First-principles data

[hybrid DFT (HSE06)] Si4O5N2 on a Si(001) substrate, Si dangling bond (backed by three Si, a model of the Pb1 centre) near the interface, 1.0 Å into the Si from interface 2, total charge +1, reaction: Si-H + H in a bond of the channel → bare Si + H2 (remark: one path at one site in one model; the H2 is bound to the site; the reactants have a lower arrangement; this method missed its lab check): forward reaction barrier = 0.59 eV, energy difference between final and initial states, E_f − Ei = 0.10 eV
[r2SCAN on HSE06 geometries] Si, C interstitial (C_{i}), charge -1, spin 1/2, about Cs symmetry, nucleus: Si with 4 Si at 2.32 to 2.36 Å, 3.68 Å from the atom with the most spin, mean of 2 alike (remark: the isotropic part lacks core polarization): ²⁹Si Fermi contact term = -22.0 MHz, A_dip(²⁹Si) (A∥ = A_iso + 2A_dip) = -2.65 MHz
[rev-vdW-DF2] CHC/Mo(111): d_min(C–Mo), adsorbate C to surface Mo = 2.15 Å, C–C bond distance in the adsorbate = 1.45 Å, d_C–H of the adsorbed species = 1.14 Å
[transition-state theory on optB88-vdW//r2SCAN+rVV10] pristine TiN(100), reaction Ru(C6H6)(chd) → Ru(chd)* + C6H6* (Ru(C6H6)(chd) = (benzene)(1,3-cyclohexadiene)ruthenium) at a full inhibitor layer of bis(dimethylamino)dimethylsilane (bound by SiMe2(NMe2)2 → SiC4H12N* + C2H6N*; 1.1 per nm²), 1.78 nm² cell, gas at 10 Pa (remark: not checked against measurements; a by-product's leaving isn't counted; an unconfirmed saddle; its electronic state is in doubt; the product can fall back, so it assumes a further step that takes 1 s; with estimated vibrations): log10(r_net / s⁻¹) per site at 150 °C, competing reactions neglected = -11.5, log10(r_net / s⁻¹) per site at 250 °C, competing reactions neglected = -9.7, log10(r_net / s⁻¹) per site at 350 °C, competing reactions neglected = -9.8
[RPBE on r2SCAN geometries] titanium carbide (TiC) (Fm-3m), Au diffusion via vacancies, on C's site, paired with a vacancy of C (remark: not checked against measurements): solute–vacancy binding energy (positive = attractive) = 0.11 eV
[DFT (r2SCAN)] V_O defect in the interface region of a-Al2O3 on a-InGaZn4O7, 6.4 Å into the amorphous InGaZn4O7 from interface 1 (remark: one site in one model; one charge is only metastable; the glass itself may hold the carrier; a lower structure may be missing; the same calculation in HSE06 missed its lab check): thermodynamic transition level ε(+2/+1) relative to the valence band maximum of amorphous InGaZn4O7 = 1.51 eV
[DFT (r2SCAN)] W at the fcc Ir Σ5 (310)[001] symmetric tilt GB, one solute atom per 0.94 nm² (remark: only its sign was checked against measurements): Rice-Wang ΔW_sep per solute, most favorable free-surface site on either side of the fracture (< 0 embrittling) = 0.01 eV, change in work of separation per area, solute in the most favourable surface site on either side of the fracture = 0.00 J m-2
[rev-vdW-DF2] BHN(C(CH3)(NCH(CH3)2))(CH(CH3)2) adsorbed on the Co(0001) surface: longest C–C bond in the adsorbed species = 1.53 Å
[harmonic transition-state theory on RPBE//rev-vdW-DF2] the reaction CH3NC(CH3)N* → CH3CNCH3* + N* on Sc/Si-terminated ScSi(010) (axes c < a < b) (remark: the program warned about an electronic state): log10 of the forward rate constant in s⁻¹ at 200 °C = -2.9, log10 of the forward rate constant in s⁻¹ at 300 °C = -0.3, log10 of the forward rate constant in s⁻¹ at 400 °C = 1.5, log10 of the reverse rate constant in s⁻¹ at 300 °C, per site at unit coverages = 6.8
[PBEsol ΔSCF on r2SCAN+rVV10 geometries] hydrogen-passivated Si0.5Ge0.5(100)-2×1 surface (one H on each dimer atom), surface Si atom (bonded to 3 Ge, and to O of the adsorbate; level with the adsorbate-free surface's top heavy atom) beside reacted butanal (turned into C4H9O (with H from the slab, on Si)), coverage 0.82 per nm² (remark: one random arrangement of the alloy; other products may be lower): BE(Si 2p3/2) relative to E_vac of the surface prior to adsorption (single-line experimental calibration) = 104.79 eV, silicon 2p3/2 core-electron binding energy shift (ΔCEBE) from the same level in the substrate = 0.71 eV
[r2SCAN + T-matrix] 4H-SiC (P63mc), Si-site Cd (Cd_{Si}), 4H polytype, hexagonal (h) Si site, charge -2 (remark: not checked against measurements; the defect's scattering is probably a little low; a weak resonance can come from the cell's size): resonant frequency of phonon–defect scattering = 4.0 THz
[HSE06 on r2SCAN geometries] amorphous In-Ga-Zn oxide (In:Ga:Zn = 2:1:2), In atom (neighbours O at 2.17, 2.23, 2.23, 2.26, 2.27, 2.28 and 2.42 Å; nearest metal Ga at 3.07 Å; 4.16 Å from the defect) at an O vacancy (charge +1; the missing O was bonded to 1 In, 1 Ga and 1 Zn; nearest metals Zn at 1.8 Å, In at 1.9 Å, Ga at 2.4 Å, Zn at 3.0 Å and In at 3.3 Å) (remark: a learned potential made the glass; this form is never the stable one in HSE06): spin-up minus spin-down s-electron count in the atomic PAW sphere = 0.002 electrons, atomic p spin population (PAW sphere) = 0.001 electrons, nd↑ − nd↓ in the atom's PAW sphere = 0.000 electrons